Computed values

an O dangling bond backed by a single Hf near the interface of amorphous HfO2 deposited on monolayer WS2 (2.0 Å from interface 1 on the amorphous HfO2 side) was studied in HSE06+D3(BJ) (remark: one site in one model; shallow levels aren't counted), where its thermodynamically stable charge state for a Fermi energy at the VBM of single-layer WS2 equals 1 e and its net charge of the most stable defect state when the Fermi level is aligned with the CBM of the WS2 monolayer equals -1 e.